Simulation summary

Q: What does r²SCAN give for layered hexagonal (held flat) Al0.67Sc0.33N with Hf on 2.08% of the cation sites and C on 2.08% of the anion sites (stress-free, one quasi-random Al31Sc16HfCN47 cell) (remark: not checked against measurements)?
A: The cell parameter a is 3.445 angstrom and the lattice parameter c is 4.311 angstrom.

Q: What does r²SCAN ΔSCF on r²SCAN+rVV10 geometries give for a C atom (in C2H3O2; bonded to 3 H and C) of reacted acetic acid (split into C2H3O2 (on Si) and H (on N)) on pristine (10$\bar{1}$0) facet of β-phase Si$_3$N$_4$ (θ = 0.76 nm⁻²) (remark: its lab check passed, but had no case like this; other products may be lower; less sure, as electrons probably drifted into a level that the hole pulls down)?
A: The C 1s binding energy (referenced to the vacuum level of the adsorbate-free surface, calibrated to one measured line) is 292.60 eV.

Task: estimate the LAK on r²SCAN geometries result for the O atom (of those within 4 Å) whose 1s level changes most at an O vacancy holding one H (charge +1) in a-In–Ga–Zn–O with cation ratio In:Ga:Zn = 1:3:2 (remark: such values missed their lab check; a learned potential made the glass; some sites include a lasting rearrangement of the glass).
Answer: mean abs(C_Q) of ¹⁷O over 24 sites 3.93 MHz, min abs(C_Q) of ¹⁷O over 24 sites 1.34 MHz, highest absolute value of C_Q(¹⁷O) across 24 sites 6.04 MHz, standard deviation (1σ) of the magnitude of the ¹⁷O quadrupolar coupling constant C_Q over 24 sites 1.37 MHz and absolute value of C_Q(¹⁷O), averaged over the 6 sites with 2 Ga + 1 Zn coordination 4.81 MHz

Q: What does r²SCAN on HSE06 geometries give for Au on Zr's site in monoclinic ZrO2 in P21/c (charge +2, spin 1/2, about C1 symmetry, nucleus: O with 4 Zr at 2.16 to 2.28 Å, 2.54 Å from the atom with the most spin)?
A: The ¹⁷O nuclear quadrupole coupling e²Qq/h is -0.61 MHz and the spin density integrated over the atom's Voronoi cell is 0.034 electrons.

Task: estimate the r²SCAN result for the 12 non-hydroxyl O atoms (those within 4 Å of the defect) at interstitial H (charge +1; as a hydroxyl; nearest metals In at 2.4 Å, In at 2.4 Å, In at 2.7 Å, Ga at 2.7 Å and Ga at 2.9 Å) in a-InGaO (In:Ga = 2:1) (remark: not checked against measurements; a learned potential made the glass; without the cell's charged background, about 0.2 eV higher per unit of positive charge).
Answer: initial-state ⟨E$_B$(defect) − E$_B$(no defect)⟩ for the O 1s level of the same atoms 0.06 eV

Q: What does r²SCAN+rVV10 give for a Cl atom (bonded to Mo, and to In of the surface) of intact adsorbed MoO2Cl2 on clean In$_2$O$_3$(111) (bixbyite, space group Ia-3) (θ = 0.56 nm⁻²) (remark: at best metastable, as a reacted form is lower)?
A: The d_Cl-Mo is 2.54 angstrom, the bond length between adsorbate Cl and surface In is 2.59 angstrom and the Δz above the uppermost heavy atom of the adsorbate-free surface is 1.2 angstrom.

Task: estimate the GGA-PBEsol result for the band of the Si-Cl stretch of Cl bonded to Si (one mode per cell) at the reacting site after the step SnCl4(g) → SnCl3* + Cl* (at two bonded surface atoms (bare Si and bare Si)) on H/Si(110) (H-capped everywhere but the reacting site) (supercell cross-section 1.3 nm²) (remark: not checked against measurements; the product may have lower forms; rough, from few k-points).
Answer: infrared band strength per cell, summed over the two in-plane axes 40 km/mol

Q: What does r²SCAN+rVV10 give for one Hf adatom at the triangular-microfaceted B step of the Rh(111) surface (remark: this method missed its lab check on metal adatoms; the slab's magnetism may be an artefact)?
A: The adsorption energy at the step foot, relative to the free atom (negative = bound) is -8.803 eV.

Task: estimate the r²SCAN+rVV10 result for the reaction Si-O + H2 → Si-H + H-O of one molecule with one Si-O bond in amorphous-phase Si$_4$O$_5$N$_2$ (attack on Si bonded to 2 O and 2 N, cleaving one typical 1.63 Å bond to O that bridges 2 Si at 152°) (remark: a learned potential made the glass).
Answer: change in zero-point energy on forming the prereaction complex from the gas-phase molecule and the empty glass 0.03 eV and ZPE(products) − ZPE(free reactant molecule) − ZPE(empty glass) 0.28 eV

Q: What does r²SCAN+rVV10 give for an uncharged 180° domain wall in an SnS-type monolayer of PbSnS2 (Sn and S above, Pb and S below) (started on a row with an upper metal, two walls per 6 cells) (remark: not checked against measurements; the wall may be at a saddle, and functionals differ widely)?
A: The domain wall energy (negative if stripe domains are favored) is 19.66 meV/Å and the polar displacement ratio u$_{max}$/u$_0$ (peak between walls over uniform layer) is 0.83.

Q: What does HSE give for O interstitial close to the Si(001)/HfSiO$_4$ interface (HfSiO$_4$ on the lower Si(001) face, interface 2, 0.5 Å into the Si, bonded to 3 Si for q = +2, to 2 Si for q = -2) (remark: one site in one model; not converged with the cell's size; its depth differs with its charge; this method missed its lab check)?
A: The U_eff (q = +1) is -2.69 eV.

Task: estimate the optB88-vdW//rev-vdW-DF2 result for the surface step Ni(CO)$_4$(ads) → Ni(CO)$_3$(ads) + CO(ads) on Al/Ni-terminated NiAl(110) with a preadsorbed CH$_3$CH(CH$_2$)CH$_3$ coverage of 2.1 nm⁻² (cell cross-section 0.94 nm^2) (remark: the same calculation in rev-vdW-DF2 missed its lab check on clean surfaces' barriers; an adsorbed state may be short-lived; no saddle, as the path falls straight to the products).
Answer: E$_a$ along the proposed path (from the adsorbed reactant) 0.05 eV